First-principles data

With r2SCAN, we obtain for the (110) surface of Cu2AlBSe4 (I-4) (remark: perhaps lowered by a distortion) a surface energy σ of 0.76 J/m^2. With r2SCAN, we obtain for amorphous La0.7Al0.3O1.5 on GaN (remark: a learned potential made the glass) a ρ (insulator) of 5.41 g/cm3 and an insulator ε_∞ of 3.78. With r²SCAN+rVV10, we obtain for P63mc AlN(0001)A on F-43m SiC(111)B a work of separation (WoS) of 7.23 J/m^2, a minimum atom–atom distance between film and substrate of 1.89 Å and an interface dipole of -0.552 eV. With r²SCAN+rVV10 with HSE06 band edges, we obtain for Pd(100) (Fm-3m) on K2Se3(010) (Cmc2_1) (remark: this method failed a lab check: a barrier's change between two metals on one substrate) a φ_Bn of 0.147 eV and a φ_Bp of 1.34 eV. Calculations on a TiN(100) (Fm-3m)/Ge(100) (Fd-3m) junction with r²SCAN+rVV10 yield a minimum atom–atom distance between film and substrate of 2.65 Å and an interface dipole of -1.88 eV. With r2SCAN, we obtain for an amorphous SiO2–HfO2 dielectric stack incorporating a layer of Ce–Mg–O with cation fractions of 50% Ce and 50% Mg (remark: a learned potential made the glass) a threshold voltage shift of -0.422 V and a thickness added by the inserted layer of 2.21 Å. With HSE06+SOC, we obtain for an In0.25Al0.625Ga0.125Sb/In0.625Ga0.375As0.5625Sb0.4375 heterostructure, coherently strained to (001)-oriented In0.625Ga0.375As0.5625Sb0.4375 a conduction band offset of In0.625Ga0.375As0.5625Sb0.4375 with respect to In0.25Al0.625Ga0.125Sb of -1.11 eV, a valence band offset of In0.25Al0.625Ga0.125Sb with respect to In0.625Ga0.375As0.5625Sb0.4375 of 0.0849 eV, a computed E_g(In0.25Al0.625Ga0.125Sb) of 1.23 eV and a computed E_g(In0.625Ga0.375As0.5625Sb0.4375) of 0.206 eV. Calculations on a CuAlO2(11-20) (P6_3/mmc)/Ta2O5(100) (C2/c) junction with r²SCAN+rVV10 yield a work of separation (WoS) of 1.38 J/m^2, a minimum atom–atom distance between film and substrate of 1.79 Å and an interface dipole of -0.373 eV.